DFT results

reaction MoCp2* + O* → Mo(cyclo[CCHCHCHCH])(Cp)* + OH* on Mo(111); harmonic transition-state theory on RPBE//rev-vdW-DF2 (remark: a lower minimum than the products' lies just after the saddle); log10 of the backward rate constant in s⁻¹ (300 °C, per site at unit coverages): 7.1
RuI* dissociation to Ru* and I* on the Ru(0001) surface; harmonic transition-state theory on RPBE//rev-vdW-DF2 (remark: an earlier saddle may be higher); log10 of the backward rate constant in s⁻¹ (300 °C, per site at unit coverages): 8.0
reaction MoO2Cl2* + SiH3* → MoO2Cl* + SiH3Cl* on the Si-terminated tetragonal MoSi2(112) surface; harmonic transition-state theory on rev-vdW-DF2 (remark: this method missed its lab check on barriers; the surface itself rearranges; only an estimate, as no saddle converged); log10 of the backward rate constant in s⁻¹ (300 °C, per site at unit coverages): -14.6
elementary step SiHOC(CH3)(CHC(CH3)(O))(ads) → acac(ads) + SiH(ads) on the Rh(211) surface, acac: acetylacetonate; harmonic transition-state theory on optB88-vdW//rev-vdW-DF2 (remark: the same calculation in rev-vdW-DF2 missed its lab check on barriers); log10 of the backward rate constant in s⁻¹ (300 °C, per site at unit coverages): 6.9
MoO2(NH)Br2(ad) → MoO2(NH)Br(ad) + Br(ad) on β-Mo2N(001) (Mo/N-terminated); harmonic transition-state theory on optB88-vdW//rev-vdW-DF2 (remark: the same calculation in rev-vdW-DF2 missed its lab check on barriers; the program warned about an electronic state); log10 of the backward rate constant in s⁻¹ (300 °C, per site at unit coverages): 1.1
reaction HCl* + O* → OH* + Cl* on Si-terminated C54-TiSi2(111); harmonic transition-state theory on optB88-vdW//rev-vdW-DF2 (remark: the same calculation in rev-vdW-DF2 missed its lab check on barriers); log10 of the backward rate constant in s⁻¹ (300 °C, per site at unit coverages): 10.2